Q: What does r2SCAN with HSE06 band edges give for amorphous Al2O3 with a Lu metal gate (remark: a learned potential made the glass; doubtful)?
A: The hole barrier is 5.01 eV.

Q: What does r2SCAN+rVV10 with HSE06 band edges give for a PrCd (100)/WO3 (001) stack (remark: this method failed a lab check: a barrier's change between two metals on one substrate; 4f levels left out)?
A: The electron barrier is -0.990 eV and the hole barrier is 2.65 eV.

Q: What does r2SCAN+rVV10 with HSE06 band edges give for CaZnF4 (112) covered by Cu3PSe4 (010)?
A: The valence offset (film less substrate) is 4.47 eV and the conduction offset (film less substrate) is -2.28 eV.

Q: What does r2SCAN+rVV10 give for SrIn2P2 (0001) on a rhombohedral Al2O3 (0001) substrate?
A: The work of separation is 0.831 J/m², the shortest distance across is 2.22 Å and the interface dipole is -0.0403 eV.

Task: estimate the r2SCAN+rVV10 result for P4/mmm CoPt(100) on C2/m Sc2Si2O7(110) (remark: this method failed a lab check: work of separation).
Answer: work of separation 1.04 J/m²

Q: What does r2SCAN+rVV10 with HSE06 band edges give for R-3m YOF(0001) on R-3m SnSb2Te4(0001)?
A: The valence offset (film less substrate) is -2.74 eV and the conduction offset (film less substrate) is 3.70 eV.

Q: What does r2SCAN+rVV10 give for TaSb2 (10-1) on a Rb2S (111) substrate (remark: this method failed a lab check: work of separation)?
A: The work of separation is 0.382 J/m².

Task: estimate the r2SCAN+rVV10 result for Ga2AsP (100) [zincblende (110)] on a Sr2B2O5 (001) substrate, lattice match 2.
Answer: work of separation 1.17 J/m², shortest distance across 1.99 Å and interface dipole 3.18 eV

Task: estimate the r2SCAN+rVV10 result for Al (100) on a TbZn (100) substrate.
Answer: work of separation 2.44 J/m², shortest distance across 2.87 Å and contact potential 1.12 eV

Q: What does HSE06 + spin-orbit coupling give for the Ga0.75In0.25Sb/Ga0.875Al0.125Sb heterojunction, strained to In0.9375Ga0.0625As (001)?
A: The electron barrier from the first layer into the second is 0.189 eV, the hole barrier from the first layer into the second is 0.136 eV, the computed first layer's gap is 0.426 eV and the computed second layer's gap is 0.750 eV.

Q: What does r2SCAN+rVV10 with HSE06 band edges give for Fm-3m TiC(100) on I41/amd ScVO4(110) (remark: this method failed a lab check: a barrier's change between two metals on one substrate)?
A: The electron barrier is 0.334 eV and the hole barrier is 3.81 eV.

Task: estimate the r2SCAN+rVV10 result for Pm-3m FeCo(110) on I4/mmm Pt2Si(112).
Answer: work of separation 4.16 J/m², shortest distance across 2.42 Å and contact potential -0.285 eV